{"formula": "(401)-oriented orthorhombic Bi2GeO5 surface", "sg": "Cmc21", "xc": "r2SCAN+rVV10", "remark": "may be polar", "surface formation energy [J/m2]": 1.05}
{"formula": "Ti3ZnN", "sg": "Cmcm", "case": "(011) surface", "xc": "r2SCAN", "surface formation energy [J/m2]": 2.11}
{"formula": "(0001)-oriented rhombohedral Sb4As3 surface", "sg": "R-3m", "xc": "r2SCAN+rVV10", "surface formation energy [J/m2]": 0.24}
{"formula": "Mg2NCl", "sg": "R-3m", "case": "(0001) surface", "xc": "r2SCAN+rVV10", "remark": "may be polar", "surface formation energy [J/m2]": 1.75}
{"formula": "(123)-oriented scheelite-type AgTcO4 surface", "xc": "r2SCAN", "surface formation energy [J/m2]": 0.27}
{"formula": "(0001)-oriented trigonal Ge2Te3 surface", "sg": "P-3", "xc": "r2SCAN", "surface formation energy [J/m2]": 0.02}
{"formula": "(0001)-oriented hexagonal ScFe6Sn6 surface", "sg": "P6/mmm", "xc": "r2SCAN", "surface formation energy [J/m2]": 0.98}
{"formula": "(111)-oriented cubic Zr6Ru7Ga17 surface", "sg": "Fm-3m", "xc": "r2SCAN", "surface formation energy [J/m2]": 1.68}
{"formula": "(123)-oriented tetragonal Cu2HgSnTe4 surface", "sg": "I-4", "xc": "r2SCAN+rVV10", "surface formation energy [J/m2]": 0.47}
{"formula": "(311)-oriented cubic CuAl2S4 surface", "sg": "Fd-3m", "xc": "r2SCAN", "surface formation energy [J/m2]": 0.43}
{"formula": "LaSbS3", "sg": "Pna21", "case": "(011) surface", "xc": "r2SCAN", "surface formation energy [J/m2]": 0.30}
{"formula": "(20-21)-oriented hexagonal ScAl3C3 surface", "sg": "P63/mmc", "xc": "r2SCAN", "remark": "may be polar", "surface formation energy [J/m2]": 2.19}
{"formula": "(010)-oriented orthorhombic Ba2Al3Si surface", "sg": "Pmm2", "xc": "r2SCAN", "surface formation energy [J/m2]": 0.85}
{"formula": "(11-22)-oriented trigonal SbTe2 surface", "sg": "P-3m1", "xc": "r2SCAN+rVV10", "remark": "perhaps lowered by a distortion", "surface formation energy [J/m2]": 0.27}
{"formula": "(100)-oriented tetragonal CuInSnSe4 surface", "sg": "I-4", "xc": "r2SCAN", "surface formation energy [J/m2]": 0.40}
{"formula": "(101)-oriented tetragonal ScPt2In7 surface", "sg": "I4/mmm", "xc": "r2SCAN", "surface formation energy [J/m2]": 0.89}
{"formula": "(110)-oriented cubic MgAg2Zn surface", "sg": "Fm-3m", "xc": "r2SCAN+rVV10", "surface formation energy [J/m2]": 1.18}
{"formula": "FeSn15Te16", "sg": "Fmm2", "case": "(20-1) surface", "xc": "r2SCAN+rVV10", "surface formation energy [J/m2]": 0.34}
{"formula": "(110)-oriented orthorhombic PbGeSe2 surface", "sg": "Pmc21", "xc": "r2SCAN+rVV10", "surface formation energy [J/m2]": 0.42}
{"formula": "(26-1)-oriented monoclinic Sc3InS6 surface", "sg": "C2/c", "xc": "r2SCAN", "surface formation energy [J/m2]": 0.47}
{"formula": "(20-21)-oriented hexagonal Sc3SiN2 surface", "sg": "P63/mmc", "xc": "PBEsol", "surface formation energy [J/m2]": 1.60}
{"formula": "(111)-oriented NaCl-type LaO surface", "xc": "r2SCAN", "surface formation energy [J/m2]": 1.14}
{"formula": "NiIr4", "sg": "I4/m", "case": "(121) surface", "xc": "r2SCAN", "surface formation energy [J/m2]": 2.42}
{"formula": "Ho4Pd3AgAs4", "sg": "Pm", "case": "(001) surface", "xc": "r2SCAN", "surface formation energy [J/m2]": 0.84}